Computed values

When Cu₃CoAl₂O₆ (C2/m) is calculated with r²SCAN, the compression modulus is 193 GPa.
We ran Meep, on r2SCAN+rVV10 with the gap of HSE06 on rhombohedral MoS₂ and found that its wire-grid extinction ratio (ER) at λ = 365 nm is 52.7 dB and its WGP transmittance at 365 nm is 59 %.
When In₄SeS₃ (R3m) is calculated with r2SCAN+rVV10, the highest AO figure of merit for longitudinal acoustic waves is 1006.1 10⁻¹⁵ s³/kg, the highest value of the Brillouin figure n⁷p²/(ρv) is 1816.4 10⁻⁹ m² s/kg, the dn_avg/dP is 65.73 10⁻³ per GPa and the largest stress-optical coefficient is 113.33 per TPa.
When Ac₃Au₃As₄ (I4̄3d) is calculated with HSE06, the computed direct band gap is 0.54 eV and the computed band gap including spin-orbit coupling is 0.39 eV.
We ran r2SCAN+rVV10 on SrAs (P6̄2m) and found that its computed band-gap energy is 0.32 eV.
When VF2 (P42/mnm) is calculated with HSE06, the computed direct band gap is 3.64 eV.
When the (101̄0) Ba₂PtIn₂BiAs₂ surface (P3m1) is calculated with r2SCAN+rVV10, the surface energy γ is 0.75 J m⁻².
We ran Boltzmann equation in PET-OMat, on a structure that the potential relaxed and DFT didn't on CuPtO₂ (Pmna) (temperature: 300, grain: 50) and found that its relative coherence contribution to the lattice thermal conductivity at 300 K (BTE, machine-learned potential) is 0.59 %, its fractional four-phonon scattering rate Γ4/Γ_tot of heat-carrying phonons at 300 K from the Boltzmann transport equation (BTE) using an ML interatomic potential is 12.4 %, its cutoff MFP giving half of the total lattice thermal conductivity at 300 K by the BTE with a machine-learned force field is 108.7 nm, its lattice thermal conductivity κa at 300 K (Boltzmann transport, ML potential) is 34.37 W/m-K, its κL along b at 300 K (BTE, MLIP) is 18.68 W/m-K and its c-axis κ_lat at 300 K from Boltzmann transport with a machine-learned force field is 27.76 W/m-K.
When Ti4ZnSi2B4 (Cmmm) is calculated with r²SCAN, the total magnetic moment per atom is 0.00 μB per atom.
We ran HSE06 with spin-orbit coupling where it matters, over all directions on ScIn₅Se₃S₆ (P6₃cm) (carriers: electrons) and found that its average electron effective mass is 0.45 m_0.
When the (331) RhPdAl₂ surface (Fm3̄m) is calculated with PBEsol, the work function is 4.69 eV.
We ran r²SCAN on the (011) NaCoPtO₄ surface (Imma) (non-spin-polarized) and found that its surface energy γ is 1.56 J m⁻².